Calculated properties

[r2SCAN] intermetallic Ta₂Co (I4/mcm): D_calc = 15.23 g/cc, decomposition energy (negative if stable) = -42 meV atom⁻¹, cohesion energy = 7.06 eV per atom, electronic DOS g(EF) = 0.80 per eV per atom
[r2SCAN] intermetallic Ti₃Ni (I4̄2m): highest magnetic moment on any atom = 0.42 Bohr magnetons, μ_0M_s = 0.00 T, magnitude of the spin polarization at the Fermi level = 0.0 %, energetic preference for ferromagnetism over the lowest-lying alternative ordering = -6 meV per magnetic atom
[PBE] Pt3Ga (Imma): D_calc = 17.72 g/cc, decomposition energy (negative if stable) = 8 meV atom⁻¹, cohesion energy = 5.25 eV per atom, electronic DOS g(EF) = 0.64 per eV per atom
[r2SCAN] intermetallic ZrZnAl₂ (I4/mmm): formation energy = -0.52 eV per atom
[HSE06] silver cobalt chloride AgCoCl₂ (P3̄m1): calculated Eg = 1.26 eV
[r2SCAN+D3] Ca(OH)Cl·5H2O (P1): D_calc = 1.60 g/cc, decomposition energy (negative if stable) = 25 meV atom⁻¹
[HSE06] calcium yttrium copper sulfide Ca₂YCuS₄ (Amm2): calculated Eg = 2.10 eV
[r2SCAN] TiMnPt (P4/nmm): formation energy = -0.62 eV per atom
[r2SCAN+U] sodium copper vanadium chloride NaCuV₂Cl₆ (R3): highest magnetic moment on any atom = 2.48 Bohr magnetons, μ_0M_s = 0.00 T, energetic preference for ferromagnetism over the lowest-lying alternative ordering = -8 meV per magnetic atom
[r2SCANh] RaAlGeH (P3m1): net spin moment = 0.00 μB/atom
[r2SCAN] ThNi2 (I41/amd): formation energy = -0.38 eV per atom
[r2SCAN+U] Tl₂Mn(H₂P₂O₇)₂·2H₂O (P1̄): formation energy = -1.83 eV per atom
[r2SCAN] cerium iridium boride CeIr₄B₄ (P4₂/n): magnitude of the spin polarization at the Fermi level = 57 %
[r2SCAN+U] RbFe4Nb3O12 (P1): formation energy = -2.29 eV per atom
[r2SCAN] lutetium tantalum nitride LuTa₃N₄ (P6₃/mmc): formation energy = -1.49 eV per atom
[r2SCAN+U+rVV10] cesium vanadium bromide Cs₂VBr₆ (I4/mmm): volume per atom = 32.8 Å3/atom
[a test of r2SCAN's magnetic order (no splitting calculated)] K2NbH6 (P-62m): average altermagnetic spin splitting (HSE06) = 0.000 eV
[PET-MAD (on structures that it relaxed, not DFT)] intermetallic Y₆NiAl₂(100) (Immm): H₂ dissociation barrier starting from the gas-phase molecule, with energies and relaxed structures from a machine-learned interatomic potential = 0.00 eV
[PBEsol] TlNb₂CTe₂ (P3̄m1): volume per atom = 20.5 Å3/atom
[r2SCAN] copper manganese oxide Cu₃MnO₅ (P2/m): formation energy = -1.16 eV per atom
[rev-vdW-DF2] CN₂S₂Cl₂ (Pbca): formation energy = 0.04 eV per atom
[r2SCAN+U] cesium lithium iron fluoride Cs₂LiFeF₆ (Pnnm): calculated minimum direct band gap = 3.90 eV
[r2SCAN+D4] GeSe2 (P42/nmc): formation energy = -0.27 eV per atom [experimental value: GeSe2 (phase not stated): formation enthalpy = -90 kJ/mol (298 K)]
[r2SCAN] titanium nickel silicide Ti₂Ni₃Si (P6₃/mmc): highest magnetic moment on any atom = 0.57 Bohr magnetons, magnitude of the spin polarization at the Fermi level = 42 %
[r2SCAN] tungsten osmium carbide W₈Os₂C₇ (R3̄m): volume per atom = 11.2 Å3/atom
[PBE] rubidium silver selenide RbAgSe (P6₃/mmc): net spin moment = 0.00 μB/atom
[r2SCAN+rVV10] PbAl2Te4 (Cccm): D_calc = 5.69 g/cc, decomposition energy (negative if stable) = 16 meV atom⁻¹, cohesion energy = 3.46 eV per atom
[r2SCAN] intermetallic Zr₁₀Pb₃Bi₃ (P6̄2m): calculated Eg = 0.00 eV
[r2SCAN+U] sodium strontium vanadium fluoride Na₂Sr₃V₂F₁₂ (C2/m): highest magnetic moment on any atom = 2.24 Bohr magnetons, μ_0M_s = 0.00 T, energetic preference for ferromagnetism over the lowest-lying alternative ordering = -37 meV per magnetic atom
[rev-vdW-DF2] LiOH (lithium hydroxide) (P4/nmm): formation energy = -1.62 eV per atom [experimental value: formation enthalpy = -487.23 kJ/mol (298 K)]
[r2SCAN+U] titanium vanadium oxide TiVO₄ (Cm): formation energy = -2.85 eV per atom
[r2SCAN] K7Mn2O6I3 (P-6): D_calc = 2.45 g/cc, decomposition energy (negative if stable) = 34 meV atom⁻¹, cohesion energy = 3.68 eV per atom